Relaxed structures from a DFT study of Ag on Al's site in InAlP2 (P-4m2)

They can include metastable forms and reference structures, such as a clean host or a free molecule. Learned potentials proposed many of the starting structures, and made any amorphous part.

A periodic cell (AgAl11In12P24, charge +1, net moment 3 μB), relaxed in DD-RSH-CAM:
48
Lattice="-4.0164 -8.0328 -5.6938 4.0164 -8.0328 5.6938 -8.0328 4.0164 5.6938" pbc="T T T"
Al -6.083 -6.028 -2.823
P -2.026 -12.069 -1.55
P -6.032 -8.04 -1.556
P -6.019 -4.012 -1.559
P -2.023 -8.15 -1.524
P -2.02 -3.897 -1.53
In -8.026 -8.038 0.012
In -4.042 -8.037 0.014
In -8.028 -4.035 0.004
In -4.037 -4.016 0.017
P -0.117 -14.046 1.515
P -4.016 -6.027 1.548
P -0.001 -6.027 1.546
P -7.908 -2.003 1.516
P -4.023 -10.047 1.561
P -0.017 -10.047 1.554
P -8.017 -6.03 1.555
P -4.001 -2.001 1.55
P -0.007 -2.003 1.555
Al -10.033 -6.077 2.809
Al -2.009 -6.02 2.84
Ag -10.041 -2.012 2.834
Al -6.025 -10.042 2.859
Al -2.021 -10.035 2.851
Al -6.015 -6.026 2.855
Al -5.968 -2.008 2.892
Al -2.002 -2.013 2.856
P -6.017 -8.033 4.145
P -2.001 -8.028 4.129
P 1.994 -8.011 4.146
P -6.014 -4.024 4.149
P -2.007 -4.019 4.131
P -6.019 -12.048 4.152
P -6.02 0.007 4.152
In -8.032 -8.008 5.667
In -4.009 -8.005 5.689
In -0.01 -8.028 5.699
In -8.02 -4.017 5.686
In -4 -4.01 5.697
In -0.013 -4.012 5.697
In -8.025 0 5.692
In -8.031 4 5.678
P -4.008 -6.015 7.248
P -0.028 -6.02 7.237
P -4.009 -2.01 7.254
Al -6.025 -5.968 8.499
Al -6.022 -2.008 8.516
Al -2.013 -6.023 8.557

A periodic cell (AgAl11In12P24, net moment 2 μB), relaxed in DD-RSH-CAM:
48
Lattice="-4.0164 -8.0328 -5.6938 4.0164 -8.0328 5.6938 -8.0328 4.0164 5.6938" pbc="T T T"
Al -6.132 -6.031 -2.857
P -2.023 -12.062 -1.554
P -6.037 -8.036 -1.56
P -6.042 -4.025 -1.568
P -2.018 -8.135 -1.52
P -2.011 -3.914 -1.529
In -0.017 -12.071 0.005
In -8.021 -8.03 0.018
In -4.036 -8.038 -0.004
In -8.013 -3.985 0.037
In -4.038 -4.025 -0.014
P -0.022 -10.05 1.538
P -4.019 -6.028 1.544
P 0.004 -6.025 1.532
P -3.944 -2.01 1.535
P 0.018 -2.002 1.542
P -0.162 -14.058 1.567
P -4.031 -10.044 1.562
P -8.005 -6.019 1.561
P -7.873 -1.99 1.585
Ag -10.049 -2.011 2.729
Al -2.021 -10.043 2.849
Al -10.024 -6.062 2.815
Al -2.004 -6.022 2.828
Al -1.971 -2.013 2.849
Al -6.026 -10.041 2.878
Al -6.008 -6.033 2.87
Al -5.916 -2.001 2.852
P -2.01 -8.026 4.117
P 1.99 -8.018 4.133
P -5.996 -4.014 4.142
P -2.002 -4.022 4.13
P -6.025 -12.035 4.186
P -6.015 -8.04 4.176
P -6.003 0.004 4.15
In -3.988 -8.041 5.716
In -0.015 -8.032 5.688
In 3.988 -8.011 5.702
In -8.018 -4.018 5.669
In -3.996 -4.012 5.701
In -0.01 -4.017 5.7
In -8.022 0.005 5.675
P -4.029 -6.017 7.249
P -0.088 -6.026 7.239
P -4.008 -2.007 7.26
Al -6.042 -5.984 8.505
Al -6.027 -2.008 8.521
Al -2.048 -6.009 8.576

A periodic cell (AgAl11In12P24, charge -2), relaxed in DD-RSH-CAM:
48
Lattice="-4.0164 -8.0328 -5.6938 4.0164 -8.0328 5.6938 -8.0328 4.0164 5.6938" pbc="T T T"
Al -6.057 -6.034 -2.914
Al -1.993 -10.048 -2.792
P -2.029 -12.077 -1.581
P -6.007 -4.049 -1.586
P -1.996 -8.129 -1.504
P -6.014 -8.016 -1.546
P -2.007 -3.921 -1.51
In -0.043 -12.08 0.007
In -4.011 -12.049 0.006
In -3.975 -8.06 -0.003
In -0.026 -8.08 0
In -8.026 -8.017 0
In -7.982 -3.986 0.005
In -3.988 -3.974 -0.015
In -0.035 -3.958 -0.005
P -0.11 -14.056 1.505
P -4.017 -6.016 1.533
P -0.002 -6.015 1.505
P -7.915 -2.011 1.513
P -4.043 -10.055 1.587
P 0.013 -10.071 1.569
P -8.026 -6.015 1.559
P -3.966 -1.989 1.581
P 0.043 -1.978 1.574
Al -2.001 -10.059 2.845
Al -1.996 -6.014 2.81
Al 1.985 -6.024 2.82
Ag -10.041 -2.012 2.833
Al -5.992 -1.996 2.813
Al -6.039 -10.055 2.887
Al 1.991 -10.032 2.902
Al -6.014 -6.027 2.851
Al -1.96 -1.987 2.853
P -1.997 -8.017 4.099
P 1.986 -8.001 4.113
P -6.027 -4.008 4.137
P -2.004 -4.014 4.134
P -6.036 -12.058 4.181
P -6.027 -8.032 4.161
P -6.031 0.001 4.153
In -3.98 -8.069 5.701
In -0.005 -8.037 5.688
In 3.967 -8.001 5.708
In -4.021 -4.029 5.691
P -4.05 -6.032 7.246
P -0.078 -6.028 7.246
P -4.014 -2.009 7.242
Al -2.059 -6.021 8.561

A periodic cell (AgAl11In12P24, charge -1, net moment 1 μB), relaxed in DD-RSH-CAM:
48
Lattice="-4.0164 -8.0328 -5.6938 4.0164 -8.0328 5.6938 -8.0328 4.0164 5.6938" pbc="T T T"
In -4.044 -8.001 -5.644
Al -6.121 -6.032 -2.859
Al -2 -10.103 -2.813
P -2.029 -12.103 -1.563
P -2.014 -8.156 -1.558
P -6.046 -4.03 -1.559
P -2.012 -3.899 -1.578
P -6.031 -8.035 -1.547
In -0.038 -12.063 0.017
In -3.987 -8.07 -0.021
In -0.031 -8.069 -0.037
In -8.026 -8.015 0.019
In -4.009 -4.019 -0.037
In -0.021 -3.994 -0.031
In -8.011 -3.98 0.059
P -4.014 -6.035 1.525
P -0.007 -6.029 1.501
P -3.948 -2.018 1.543
P -0.16 -14.031 1.564
P -4.046 -10.054 1.578
P -0.008 -10.046 1.557
P -8.021 -6.02 1.577
P -7.886 -1.974 1.571
P 0.032 -2.009 1.558
Al -2.017 -10.052 2.848
Al 1.988 -9.977 2.847
Al -2.001 -6.021 2.813
Ag -10.049 -2.013 2.79
Al -5.935 -2 2.837
Al -1.966 -2.005 2.847
Al -6.033 -10.043 2.896
Al -6.005 -6.028 2.858
P -2.007 -8.022 4.112
P 2 -7.993 4.143
P -6.015 -4.01 4.137
P -2.009 -4.021 4.131
P -6.032 -12.04 4.204
P -6.022 -8.027 4.18
P -6.014 0.002 4.153
In -3.983 -8.033 5.718
In -0.009 -8.039 5.69
In -4.015 -4.01 5.695
In -0.006 -4.024 5.703
P -0.091 -6.032 7.248
P -4.037 -6.007 7.255
P -4.006 -2.004 7.254
Al -6.041 -2.016 8.509
Al -2.055 -6.009 8.581

A periodic cell (AgAl11In12P24, charge +4), relaxed in DD-RSH-CAM with forces of up to 0.17 eV/Å left:
48
Lattice="-4.0164 -8.0328 -5.6938 4.0164 -8.0328 5.6938 -8.0328 4.0164 5.6938" pbc="T T T"
Al -6.548 -6.001 -2.589
P -1.846 -8.164 -1.723
P -2.095 -12.101 -1.621
P -6.049 -8.035 -1.622
P -6.055 -3.969 -1.589
P -2.089 -3.547 -1.298
Ag -2.378 -5.851 -1.025
In -4.064 -8.072 -0.09
In -8.078 -4.076 -0.03
In 0.019 -3.924 0.075
In -4.199 -3.834 0.122
P -3.976 -6.025 1.435
P -0.07 -10.086 1.53
P -4.044 -10.023 1.471
P -8.019 -6.075 1.488
P -0.034 -6.024 1.509
P -8.052 -2.1 1.621
P -4.132 -1.878 1.634
P -0.04 -1.877 1.6
P -10.028 -2.551 2.386
Al -6.07 -10.043 2.732
Al -10.035 -6.168 2.702
Al -5.999 -6.048 2.748
Al -2.095 -10.005 2.799
Al -2.028 -6.052 2.822
Al -2.093 -2.02 2.813
Al -6.06 -2.018 2.976
P -5.986 -12.036 4.038
P -5.962 -8.066 4.042
P -2.076 -8.05 4.129
P 1.922 -7.981 4.083
P -5.987 -4.089 4.091
P -2.018 -4.03 4.058
P -6.095 0.03 4.146
In -8.03 -7.674 5.334
In -3.986 -4.073 5.628
In -0.066 -3.977 5.634
In -4.059 -0.056 5.647
In -4.067 -8.086 5.706
In -0.066 -8.036 5.652
In -7.919 -4.03 5.68
P -0.12 -5.998 7.147
P -4.061 -6.06 7.193
P -4.036 -2.061 7.155
Al -6.061 -5.933 8.418
Al -6.019 -2.018 8.438
Al -2.086 -6.051 8.488
In -4.019 -4.307 11.08

A periodic cell (AgAl11In12P24), relaxed in DD-RSH-CAM:
48
Lattice="-4.0164 -8.0328 -5.6938 4.0164 -8.0328 5.6938 -8.0328 4.0164 5.6938" pbc="T T T"
In -4.026 -8.005 -5.641
Al -6.163 -6.024 -2.816
P -2.016 -8.173 -1.639
P -6.042 -8.05 -1.561
P -2.034 -3.873 -1.638
P -2.013 -12.099 -1.536
P -6.06 -4.009 -1.545
In -3.999 -8.044 -0.058
In -4.009 -4.019 -0.051
In -0.007 -12.058 0.041
In -8.018 -8.044 0.02
In -8.022 -4.001 0.077
P -0.024 -10.015 1.54
P -4.006 -6.037 1.505
P -0.009 -6.028 1.498
P -3.937 -2.012 1.515
P 0.026 -2.032 1.534
P -0.177 -14.04 1.627
P -4.032 -10.029 1.552
P -7.997 -6.047 1.572
P -7.868 -2.003 1.635
Al -2.027 -10.037 2.847
Al 1.982 -9.926 2.828
Al -10.024 -6.138 2.822
Al -2.007 -6.031 2.813
Ag -10.047 -2.007 2.796
Al -1.965 -2.019 2.834
Al -6.022 -10.034 2.885
Al -5.987 -6.043 2.859
Al -5.882 -2.006 2.865
P -2.035 -8.029 4.134
P -5.987 -4.024 4.138
P -1.998 -4.028 4.117
P -6.023 -12.03 4.203
P -6.01 -8.037 4.194
P 2.008 -7.974 4.158
P -6.005 -0.001 4.157
In -8.047 -4.023 5.62
In -8.071 0.006 5.625
In -0.019 -8.022 5.682
In -3.986 -4.015 5.697
In -0.012 -4.011 5.699
In -4.004 -8.031 5.764
P -0.089 -6.02 7.241
P -4.028 -5.994 7.27
P -4.005 -2.017 7.264
Al -6.036 -2.006 8.513
Al -2.044 -6.006 8.591

A periodic cell (AgAl11In12P24), relaxed in DD-RSH-CAM:
48
Lattice="-4.0164 -8.0328 -5.6938 4.0164 -8.0328 5.6938 -8.0328 4.0164 5.6938" pbc="T T T"
Al -6.132 -6.027 -2.847
P -2.016 -12.075 -1.554
P -6.04 -8.044 -1.569
P -6.057 -4.017 -1.563
P -2.024 -8.16 -1.533
P -2.014 -3.89 -1.54
In -0.029 -16.039 0.021
In -0.009 -12.07 0.015
In -8.017 -8.034 0.017
In -4.037 -8.047 -0.014
In -4.043 -4.028 -0.024
In -8.024 -3.984 0.055
P -0.028 -10.039 1.537
P -4.013 -6.036 1.531
P 0.004 -6.026 1.517
P -3.944 -2.011 1.528
P 0.024 -2.01 1.538
P -0.159 -14.055 1.582
P -4.041 -10.043 1.564
P -8 -6.027 1.567
P -7.881 -1.984 1.597
Al -2.03 -10.036 2.845
Al 1.985 -9.979 2.813
Al -10.023 -6.085 2.819
Al -2.001 -6.027 2.815
Ag -10.048 -2.01 2.768
Al -5.914 -2.001 2.846
Al -1.967 -2.02 2.837
Al -6.029 -10.041 2.888
Al -5.999 -6.036 2.866
P -2.018 -8.022 4.118
P 1.989 -8.008 4.135
P -5.988 -4.014 4.134
P -1.997 -4.027 4.12
P -5.998 0.002 4.147
P -6.03 -12.036 4.194
P -6.009 -8.038 4.181
In -3.987 -8.036 5.731
In -0.021 -8.025 5.687
In -8.018 -4.018 5.651
In -3.989 -4.014 5.698
In -0.009 -4.015 5.698
In -8.023 0.005 5.663
P -0.083 -6.02 7.243
P -4.027 -6.006 7.259
P -4.003 -2.009 7.26
Al -6.026 -2.01 8.516
Al -2.044 -6.007 8.58

A periodic cell (AgAl11In12P24, charge +2, net moment 2 μB), relaxed in DD-RSH-CAM:
48
Lattice="-4.0164 -8.0328 -5.6938 4.0164 -8.0328 5.6938 -8.0328 4.0164 5.6938" pbc="T T T"
Ag -3.83 -4.998 -3.084
Al -6.399 -6.034 -2.747
P -2.06 -12.076 -1.576
P -1.904 -8.112 -1.627
P -6.016 -8.029 -1.605
P -5.939 -4.017 -1.612
P -2.017 -3.918 -1.509
In -3.988 -7.96 -0.082
In -7.994 -4.132 -0.035
In -11.929 -3.976 0.04
In -0.017 -4.019 0.022
In -3.964 -3.972 0.091
P -4.014 -9.984 1.474
P -8.002 -6.103 1.531
P -4.007 -6.035 1.544
P 0.007 -10.07 1.595
P -0.011 -6.042 1.576
P -8.021 -2.146 1.575
P -4.079 -1.961 1.59
P -0.01 -1.959 1.573
P -9.997 -2.666 2.395
Al -6.01 -10.042 2.793
Al -2.049 -10.009 2.811
Al -10.019 -6.101 2.794
Al -6.012 -6.068 2.84
Al -2.047 -2.018 2.824
Al 2.018 -9.966 2.95
Al -2.024 -6.059 2.868
Al -6.025 -2.045 2.943
P -5.972 -12.038 4.108
P -6.022 -8.083 4.142
P -5.991 -4.077 4.147
P -2.03 -4.022 4.104
P -2.057 -8.065 4.178
P 2.055 -7.946 4.237
P -6.048 -0.016 4.165
In -8.074 -7.983 5.588
In -0.019 -8.039 5.682
In -3.993 -4.07 5.701
In -7.958 -4.015 5.708
In -0.048 -3.971 5.661
In -4.017 -0.07 5.681
In -4.074 -8.075 5.752
P -0.151 -5.995 7.181
P -4.012 -2.056 7.233
P -4.076 -6.056 7.272
Al -6.014 -2.021 8.532
Al -2.095 -6.052 8.56

A periodic cell (AgAl11In12P24, charge +1, net moment 1 μB), relaxed in DD-RSH-CAM with forces of up to 0.10 eV/Å left:
48
Lattice="-4.0164 -8.0328 -5.6938 4.0164 -8.0328 5.6938 -8.0328 4.0164 5.6938" pbc="T T T"
In -4.028 -8.026 -5.672
Al -6.172 -6.033 -2.809
P -6.044 -8.056 -1.558
P -2.015 -8.135 -1.599
P -2.03 -3.916 -1.593
P -2.025 -12.081 -1.535
P -6.054 -4.012 -1.547
In -0.008 -12.053 0.01
In -8.017 -8.05 0.032
In -4.025 -8.037 -0.034
In -4.033 -4.042 -0.021
In -8.027 -4.022 0.063
P -4.031 -10.036 1.55
P -0.037 -10.034 1.543
P -4.012 -6.045 1.532
P -0.004 -6.04 1.532
P -3.945 -2.019 1.516
P 0.008 -2.029 1.537
P -0.182 -14.047 1.619
P -7.994 -6.046 1.578
P -7.845 -2.005 1.617
Ag -10.04 -2.013 2.682
Al -10.025 -6.108 2.797
Al -2.013 -6.037 2.836
Al -1.98 -2.03 2.846
Al -6.019 -10.038 2.884
Al -2.039 -10.039 2.853
Al -5.992 -6.042 2.874
Al -5.874 -2.012 2.889
P -2.027 -8.041 4.143
P -2.003 -4.033 4.126
P -6.02 -12.033 4.198
P -6.011 -8.043 4.19
P 1.997 -8.005 4.156
P -5.984 -4.028 4.152
P -5.999 -0.003 4.166
In -8.026 -4.015 5.639
In -8.042 -0.021 5.649
In -4.008 -8.011 5.745
In -0.02 -8.027 5.692
In -3.984 -4.014 5.71
In -0.021 -4.017 5.704
P -0.088 -6.024 7.242
P -4.02 -6.001 7.277
P -4.002 -2.018 7.275
Al -6.048 -5.948 8.494
Al -6.025 -2.013 8.515
Al -2.037 -6.014 8.596
